First-principles data

Within PBEsol, tetragonal ScAuAg in I4mm, no. 107 is found to have a density of states within about 0.2 eV of the Fermi level of 0.366 states/eV per atom, a mean Fermi velocity of 5.433 10⁵ m/s, a shear modulus (Hill average) of 48.35 GPa, a Young's modulus (Hill average) of 128.1 GPa, an elastic constant C11 of 147.8 GPa and an elastic constant C12 of 118.1 GPa. Within PBEsol, tetragonal HfPtNiSi2 in I-4m2, no. 119 is found to have a density of states within about 0.2 eV of the Fermi level of 0.629 states/eV per atom. Zr2TiAu in P4/mmm (+1.6% biaxial strain in the (100) plane) was studied in HSE06, where its density of states within about 0.2 eV of the Fermi level equals 0.617 states/eV per atom, its energy relative to the unstrained cell equals 6.365 meV/atom and its mean in-plane stress, positive in tension equals 3.067 GPa. MnCo2Al in Fm-3m was studied in LDA, where its density of states within about 0.2 eV of the Fermi level equals 0.556 states/eV per atom, its mean Fermi velocity equals 1.563 10⁵ m/s, its spin polarisation near the Fermi level equals 84.53 % and its largest spin moment on one atom equals 2.495 μB. Within r²SCAN, tetragonal TiPtAg in I4mm, no. 107 is found to have a density of states within about 0.2 eV of the Fermi level of 0.466 states/eV per atom and a mean Fermi velocity of 3.839 10⁵ m/s. Within LDA, cubic Y2ZnIn in Fm-3m, no. 225 is found to have a density of states within about 0.2 eV of the Fermi level of 0.766 states/eV per atom and a mean Fermi velocity of 3.081 10⁵ m/s. hexagonal TaNbCN in P-6m2, no. 187 was studied in MS1, where its density of states within about 0.2 eV of the Fermi level equals 0.485 states/eV per atom. Within LDA, trigonal ordered SnSSe0.5Te0.5 in P3m1, no. 156 (+0.5% uniaxial strain along [1-100]) is found to have a density of states within about 0.2 eV of the Fermi level of 0.234 states/eV per atom. Within WC, TaPtAl in I4mm is found to have a density of states within about 0.2 eV of the Fermi level of 0.315 states/eV per atom and a mean Fermi velocity of 4.310 10⁵ m/s. Within optPBE-vdW, hexagonal Sc2GeTe in P63/mmc, no. 194 is found to have a density of states within about 0.2 eV of the Fermi level of 0.203 states/eV per atom. tetragonal BaMg3La2 in P4/mmm, no. 123 (-4.5% uniaxial strain along [110], other dimensions held) was studied in OFR2, where its density of states within about 0.2 eV of the Fermi level equals 0.927 states/eV per atom, its energy relative to the unstrained cell equals 14.86 meV/atom and its uniaxial stress, positive in tension equals -3.078 GPa. Within HSE06, BaInCu2 in R3m is found to have a density of states within about 0.2 eV of the Fermi level of 0.493 states/eV per atom, a mean Fermi velocity of 5.762 10⁵ m/s, an elastic constant C11 of 73.26 GPa, an elastic constant C12 of 28.89 GPa, an elastic constant C13 of 22.02 GPa and an elastic constant C33 of 65.15 GPa.